First-principles data

ωB97M-V/SMD//B3LYP-D4 run on the aqueous cleavage of the Si-N bond of Si(NH2)(OH)2-NHSiH3 (a cluster model of silicon nitride) by F⁻ with NH4⁺, 3 further explicit waters, etchant at 1 mol/L, its parts already together, associative path (remark: this method missed its lab check) finished: ΔEel(separated reactants → reactant complex) = -51.0 kJ/mol, ΔE_elec of TS1 (Si-F formation) vs. separated reactants = -31.4 kJ/mol, electronic energy of intermediate 1 (adduct) referenced to the infinitely separated reactants = -52.1 kJ/mol, electronic energy change from the isolated reactants to transition state 2 (hydrogen transfer) = -26.3 kJ/mol, INT2 (adduct) electronic energy relative to infinitely separated reactants = -55.8 kJ/mol, electronic energy change from the separated reactants to the third transition state, in which the Si–N bond is cleaved and H is transferred = -33.8 kJ/mol
ωB97M-V/SMD//B3LYP-D4 run on Ga–P bond cleavage in Ga(OH)2(H2O)-PH2 (a cluster model of GaP) by H3PO4 in aqueous solution, 1 further explicit water, etchant at 1 mol/L, a path on which the metal first binds the new group (remark: this method missed its lab check; includes the metal's uptake of water; the metal may hold too few waters) finished: ΔEel(separated reactants → reactant complex) = -89.0 kJ/mol, ΔE_elec of TS1 (Ga-O formation) vs. separated reactants = -60.3 kJ/mol, electronic energy of the 1st intermediate (target bond intact, non-water ligand added to the metal) minus the sum of the electronic energies of the isolated reactants = -111.8 kJ/mol, Eel(TS2, 2 H transfers) − Eel(separated reactants) = -30.7 kJ/mol, relative electronic energy of intermediate 2 with the bond uncleaved and a new ligand other than water at the metal center (separated reactants = 0) = -85.6 kJ/mol, electronic energy ΔE of the third TS (rupture of the Ga–P bond) measured from the isolated reactants = -84.7 kJ/mol
ωB97M-V/SMD//B3LYP-D4 run on aqueous cleavage of the Ga-O bond of Ga(OH)2(H2O)-OSn(OH)3 (a cluster model of an oxide of In, Ga, Zn or Sn, such as IGZO or ITO) by water, 3 further explicit waters, in pure water, hydrolysis (remark: this method missed its lab check; includes the metal's uptake of water; the metal may hold too few waters; forms with a further bridge, which can be much lower, were left out) finished: ΔEel(separated reactants → reactant complex) = -141.2 kJ/mol, classical barrier height for Ga–O bond rupture relative to separated reactants = -96.6 kJ/mol, electronic energy ΔE of the product complex referenced to the free reactants = -113.2 kJ/mol